compound & symmetry & system & functional & remark & result \\
\hline
otherwise H-saturated Ge(110) & - & reaction I* + H* → HI(g) (recombinative desorption) at two top atoms that face each other across a trough (Ge-I and Ge-H), 1.36 nm² surface cell & RPBE//r²SCAN+rVV10 & not checked against measurements & E$_{rxn}$ to fully separated products 1.92 eV \\
theta-Al$_{2}$O$_{3}$ & - & Ga-Mg pair (Ga$_{\mathrm{Al}}$–Mg$_{\mathrm{Al}}$), charge +1, spin 1, on the Al site with 4 O at a mean 1.77 Å and the Al site with 6 O at a mean 1.93 Å, about C1 symmetry, nucleus: O with 3 Al at 1.77 to 1.87 Å, 2.63 Å from the atom with the most spin & HSE & - & ¹⁷O A-tensor eigenvalue of smallest magnitude 0.03 MHz; oxygen-17 hyperfine interaction tensor eigenvalue with the middle absolute value 0.05 MHz; ¹⁷O A-tensor eigenvalue of largest magnitude -15.5 MHz; core-polarization contribution to the ¹⁷O isotropic hyperfine coupling constant 4.17 MHz \\
Ni & Fm$\bar{3}$m & kink on the close-packed B-type step (triangular microfacet) on the (111) surface, non-reconstructed (9 11 5) vicinal model, 6.1 Å between kinks, 7.1 Å terraces & GGA-PBEsol & the same calculation in r2SCAN+rVV10 missed its lab check & kink energy 228 meV; inverse linear density of thermal kinks estimated at 25 °C with no kink–kink interaction 880 nm; inverse linear density of thermal kinks estimated at 200 °C with no kink–kink interaction 33 nm; inverse linear density of thermal kinks estimated at 400 °C with no kink–kink interaction 6.5 nm \\
amorphous mixed oxide of indium, gallium and zinc in the atomic proportions 5:1:6 & - & O atom (bonded to 4 In; 2.88 Å from the defect) at interstitial H (charge +1; as a hydroxyl; nearest metals Ga at 2.6 Å, In at 2.7 Å, In at 2.8 Å, In at 2.9 Å and Zn at 3.3 Å) & LAK on r²SCAN geometries & such values missed their lab check; a learned potential made the glass & C_Q(¹⁷O) 2.03 MHz \\
SiO$_{2}$(101) (α-cristobalite, single SiOH: 4.9 nm⁻²) & - & C atom (in C6H17HfN2S; bonded to 3 H and C; one of 2 alike) of the adsorbed product of the step O-Hf(NEtMe)3* + H2S → O-Hf(NEtMe)2(SH)* + HNEtMe (earlier: Hf(NEtMe)4 binds at O-H and loses NEtMe as HNEtMe), 0.61 nm⁻² coverage & r²SCAN ΔSCF on r²SCAN+rVV10 geometries & its lab check passed, but had no case like this; the product may have lower forms & E$_{B}$(C 1s) (adsorbate-free surface E$_{vac}$ = 0, calibrated to one experimental line) 289.69 eV \\
the aqueous cleavage of the W-O bond of WO2(OH)-OWO2OH (a cluster model of WO3) by two HF & - & 3 further explicit waters, etchant at 1 mol/L, its parts already together, a path on which the metal first binds the new group & ωB97M-V/C-PCM//B3LYP-D4 & this method missed its lab check; includes the metal's uptake of water; the metal may hold too few waters; forms with a further bridge, which can be much lower, were left out & ΔG of the product complex vs. separated reactants (25 °C) -90.3 kJ/mol \\
4H-SiC & P6$_{3}$mc & complex of As incorporated on the Si sublattice and vanadium incorporated on the Si sublattice, 4H polytype, charge +1, spin 1/2, on the hexagonal site of Si and the quasi-cubic site of Si, about Cs symmetry, nucleus: Si with 4 C at 1.87 to 1.90 Å, 3.04 Å from the atom with the most spin & r²SCAN on HSE06 geometries & - & ∫(ρ↑ − ρ↓) dV over the atom's Voronoi cell 0.013 electrons \\
Ti$_{3}$SiC$_{2}$ & P6$_{3}$/mmc & Be diffusion via vacancies, on the Si sublattice, in a pair with one Si vacancy & PBEsol on r²SCAN geometries & the same calculation in r2SCAN missed its lab check & activation energy of diffusion at a fixed vacancy concentration 0.86 eV \\
Ni(iPr-dad)2 adsorbed on Al/Ni-terminated NiAl(110) precovered with 0.6 iPr-dad per nm² & - & 1.64 nm² cell, iPr-dad: 1,4-diisopropyl-1,4-diazabutadiene & rev-vdW-DF2 & - & q$_{ads}$ (Bader) 0.04 e; adsorbate-induced work function change -0.57 eV; highest adsorbate normal-mode frequency (harmonic approximation) 3095 cm⁻¹ \\
hexagonal La2O3 & P-3m1 & Al on La's site next to Zr on La's site, charge 0, spin 1/2, about Cs symmetry, nucleus: Al with 4 O at 1.78 to 1.84 Å, 1 Zr at 3.12 Å and 2 La at 3.23 Å, part of the defect, 3.12 Å from the atom with the most spin & PBEsol on HSE06 geometries & this charge is never the stable one; the isotropic part lacks core polarization & isotropic ²⁷Al HFCC 46.1 MHz; axial part b of the aluminum-27 hyperfine interaction (A∥ = A$_{iso}$ + 2b) 0.55 MHz \\
ferroelectric orthorhombic HfO$_{2}$ & - & Sc-vacancy pair (Sc$_{\mathrm{Hf}}$–V$_{\mathrm{O}}$), charge +2, spin 1/2, on the O site with 3 Hf at a mean 2.10 Å, about C1 symmetry, nucleus: O with 4 Hf at 2.14 to 2.21 Å, 2.69 Å from the atom with the most spin & r²SCAN on HSE06 geometries & the electron may be partly the host's own & e²qQ/h for ¹⁷O -1.81 MHz; ∫(ρ↑ − ρ↓) dV over the atom's Voronoi cell 0.020 electrons \\
cubic diamond (C) & - & Be-Ge pair (Be$_{\mathrm{C}}$–Ge$_{\mathrm{C}}$), ground-state structure at each charge state q & HSE & - & defect level E(0/-1) − E$_{v}$, hydrostatic strain with ΔV/V₀ = -1.5% 3.797 eV; defect level E(0/-1) − E$_{v}$, hydrostatic strain with ΔV/V₀ = +1.5% 3.609 eV; thermodynamic transition level 0/-1 above the valence band edge for -2% biaxial strain on (001), in the most stable defect orientation 3.796 eV; thermodynamic transition level 0/-1 above the valence band edge for +2% biaxial strain on (001), in the most stable defect orientation 3.250 eV; thermodynamic transition level (0/-1) relative to the valence band maximum, uniaxial stress along [110] giving -1% strain, energetically preferred orientation 3.763 eV; thermodynamic transition level (0/-1) relative to the valence band maximum, uniaxial stress along [110] giving +1% strain, energetically preferred orientation 3.636 eV \\
bare AlN(10-10) & - & C atom (in C6H14N; bonded to 3 H and C; C-C 1.54 Å; one of 2 alike) of the adsorbed product of the step SiH3(NiPr2) → SiH3* + NiPr2*, coverage 1.08 per nm² & r²SCAN on r²SCAN+rVV10 geometries & the product may have lower forms & ground-state QTAIM charge of C 0.05 e; C Bader charge (core-hole state, incl. hole charge) -1.07 e; number of electrons gained by the adsorbate on core-hole formation from Bader analysis, which overestimates the charge transfer 0.17; max–min spread in initial-state C 1s chemical shifts among like atoms 0.15 eV \\
reaction SiH3Cl* → SiH2Cl* + H* on Si-terminated MnP-type RhSi(011) (axes b < a < c) precovered with 4.4 CH2CHCH2 per nm² & - & surface cell area 1.58 nm² & optB88-vdW//rev-vdW-DF2 & the same calculation in rev-vdW-DF2 missed its lab check on clean surfaces' barriers; the layer rearranges into a higher form than its reference, and a lower one may exist; DFT didn't follow the whole path & E$_{a}$ of the reverse step, with the products adsorbed apart as the reference 1.39 eV; apparent activation barrier, referenced to the gas-phase reactant 0.46 eV \\
bare Rh(111) facet & - & reaction MoCl4* → MoCl3* + Cl* (further dissociation; following MoCl5 → MoCl4* + Cl*; the grafted Mo is bonded to three Rh of the surface), 0.99 nm² surface cell & transition-state theory on RPBE//r²SCAN+rVV10 & not checked against measurements; its electronic state is in doubt; r2SCAN+rVV10's magnetism here may be an artefact & common logarithm of the reaction rate constant over the barrier (s⁻¹) at T = 100 °C 9.5; common logarithm of the reaction rate constant over the barrier (s⁻¹) at T = 200 °C 10.2; common logarithm of the reaction rate constant over the barrier (s⁻¹) at T = 300 °C 10.7; common logarithm of the reaction rate constant over the barrier (s⁻¹) at T = 400 °C 11.0 \\
amorphous Ga-Zn-O with Ga:Zn = 1:1 & - & Zn atom (bonded to 5 O; 2.57 Å from the defect) at an O vacancy holding two H (charge +2; as one H on metal and a hydroxyl; the missing O was bonded to 2 Ga and 1 Zn; nearest metals Ga at 1.5 Å, Zn at 2.4 Å, Ga at 2.5 Å, Zn at 3.1 Å and Zn at 3.3 Å) & HSE06 on r²SCAN geometries & such values missed their lab check; a learned potential made the glass & C_Q (e²qQ/h) of ⁶⁷Zn 18.1 MHz \\